First-principles data

crystal, space group, case, method, WGP ER (λ = 193 nm) [dB], pass-axis transmittance of the wire grid at 193 nm [%]
Pb7Bi4Se13, "C2/m, No. 12", -, "Meep, on r²SCAN+rVV10 with the gap of HSE06", 8.0, 23
Li2Nb5C3, "R-3m, No. 166", -, "Meep, on r²SCAN+rVV10", 23.0, 28
Fe5Co, P-3m1, -, "Meep, on r²SCAN", 6.4, 22
anti-CdI2-type Ti2O, "P-3m1, No. 164", -, "Meep, on r²SCAN+D4", 6.1, 21
CuMn2O5, "C2/c, No. 15", -, "Meep, on r²SCAN+U with the gap of HSE06", 20.4, 28
rhombohedral Bi2Se3, R-3m, -, "Meep, on r²SCAN+rVV10 with the gap of HSE06", 4.6, 19
Li2MgSi, "P-43m, No. 215", -, "Meep, on r²SCAN with the gap of HSE06", 5.8, 27
Au3InBi2, Cmcm, -, "Meep, on r²SCAN+rVV10", 9.6, 24
Fe3NiH, "Pm-3m, No. 221", -, "Meep, on r²SCAN", 10.9, 23
ZrTa5C6, "C2/m, No. 12", -, "Meep, on r²SCAN", 25.6, 30
NaGdBi, "I4/mmm, No. 139", -, "Meep, on r²SCAN", 9.5, 24
BaCu2S2, "Pnma, No. 62", -, "Meep, on r²SCAN with the gap of HSE06", 52.4, 27
zircon-type LuCrO4, -, "gap: own, wavelength: 193, period: 100, width: 30, height: 150", "Meep, on r²SCAN+U", 36.4, 28
Ba2InOsO6, "Fm-3m, No. 225", -, "Meep, on r²SCAN with the gap of HSE06", 15.5, 44
Mo4N3, "Imm2, No. 44", -, "Meep, on r²SCAN", 23.7, 33
Ba2SmSbO6, Fm-3m, -, "Meep, on r²SCAN with the gap of HSE06", 1.6, 83
Ti3Cu2O, P4132, -, "Meep, on r²SCAN+rVV10", 11.8, 26
trirutile Cr2TeO6, -, -, "Meep, on r²SCAN+U with the gap of HSE06", 24.5, 27
Fe7Ni5, P4/mmm, -, "Meep, on r²SCAN", 10.2, 23
TiGa2, I41/amd, -, "Meep, on r²SCAN", 19.6, 41
pyrite-type CuS2, -, "gap: HSE06, wavelength: 193, period: 100, width: 30, height: 120", "Meep, on r²SCAN", 30.6, 31
BaIn2Bi, "Cmcm, No. 63", -, "Meep, on r²SCAN+rVV10", 7.0, 26
SrIr2In2, I4/mmm, -, "Meep, on r²SCAN+rVV10", 18.9, 27
Ca3Zn2Ge3, Cmcm, -, "Meep, on r²SCAN", 13.9, 27